First-principles data

rev-vdW-DF2 run on monoclinic MnBr2 in C2/m finished: shortest distance from Br to its first shell of neighbours = 2.673 Å, longest distance from Br to its first shell of neighbours = 2.684 Å